DFT results

compound; symmetry; theory; result
Cu8ZnIn3; R3m; r²SCAN; "per-atom electron population of the occupied Cu(3d) states 9.8; barycentre of the filled part of the Cu 3d band referenced to the Fermi energy -3.03 eV; per-atom electron population of the occupied Zn(3d) states 10; barycentre of the filled part of the Zn 3d band referenced to the Fermi energy -7.51 eV; per-atom electron population of the occupied In(5s) states 1.3; barycentre of the filled part of the In 5s band referenced to the Fermi energy -5.87 eV"
C11H18O3S2; P2_1, monoclinic; r2SCAN+rVV10; "per-atom electron population of the occupied C(2p) states 2.8; VBM-referenced center of mass of the occupied C 2p partial DOS -5.56 eV; per-atom electron population of the occupied H(1s) states 0.7; VBM-referenced center of mass of the occupied H 1s partial DOS -5.59 eV; per-atom electron population of the occupied O(2p) states 4.5; VBM-referenced center of mass of the occupied O 2p partial DOS -4.18 eV"
Mo4GaGeC2; P-6m2, hexagonal; r²SCAN; "per-atom electron population of the occupied Mo(4d) states 5.2; barycentre of the filled part of the Mo 4d band referenced to the Fermi energy -3.63 eV; per-atom electron population of the occupied Ga(4s) states 1.1; barycentre of the filled part of the Ga 4s band referenced to the Fermi energy -6.80 eV; per-atom electron population of the occupied Ga(4p) states 2.1; barycentre of the filled part of the Ga 4p band referenced to the Fermi energy -3.54 eV"
SrCa2Pt7B2; R-3m, rhombohedral; r²SCAN; "per-atom electron population of the occupied Pt(5d) states 9.0; barycentre of the filled part of the Pt 5d band referenced to the Fermi energy -3.60 eV; per-atom electron population of the occupied B(2p) states 2.6; barycentre of the filled part of the B 2p band referenced to the Fermi energy -5.22 eV"